intermetallic Hf2NbAl (P4/mmm, No. 123) by DFT-r2SCAN -> lattice constant a 4.418 Å, lattice constant c 3.949 Å
hafnium palladium arsenide (Hf6PdAs2) (P31m, No. 157), neutral Hf interstitial (Hf_i), 27 atoms per supercell by DFT-PBEsol -> density of states within about 0.4 eV of the Fermi level 0.688 states/eV per atom
As10Te3 (R-3m), neutral As interstitial, 52-atom cell by r2SCAN+D3(BJ) -> largest shift of a host atom 0.522 Å
scandium titanium niobium germanide (Sc2TiNbGe2) (P-4m2, No. 115), (001) facet, d_slab = 7.3 Å by DFT (LDA) (remark: doubtful: it includes the strain energy of another functional's geometry) -> surface energy 1.1 J/m²
palladium silicide (Pd2Si) (P31m, No. 157), substitutional Ga impurity at the Si site (Ga_Si) (site 2 of 2), substituted fraction x = 1/9 by DFT-HSE06 -> density of states within about 0.4 eV of the Fermi level 0.202 states/eV per atom
intermetallic TaNb2Mo3 (Pmma, No. 51), neutral Nb on the Ta site (Nb_Ta), 24 atoms per supercell by r2SCAN+SOC -> density of states within about 0.4 eV of the Fermi level 0.715 states/eV per atom
Ga2Al2Te5Se (P1) by DFT-HSE06 -> electron effective mass 0.24 electron masses
scandium gallium aluminum nitride (Sc2Ga3AlN6) (Cmmm, No. 65) by DFT-PBEsol -> bulk modulus 219 GPa
intermetallic Mo3Co (Pm-3n, No. 223) by GAM -> calculated band gap 0.0 eV
Cs4HCl2Br (P2/m, No. 10), neutral Cs vacancy defect (v_Cs) (next to 1 Br, 3 Cl and 2 H), 32 atoms per supercell by DFT-HSE06 -> calculated widest gap near the Fermi level 3.939 eV, calculated gap between filled and empty levels 0.000 eV, net spin moment of the cell 1 μB, largest spin moment on one atom 0.349 μB
tantalum niobium nickel silicide (Ta3NbNi2Si4) (Cm, No. 8) by DFT-r2SCAN -> volume 14 Å³ per atom
stannite Cu2HgSnSe4 (I-42m, No. 121), substitutional Ta impurity at the Sn site (Ta_Sn), substituted fraction x = 1/4 by rMS-RPBEl (remark: doubtful: it includes the strain energy of another functional's geometry) -> substitution energy 0.2 eV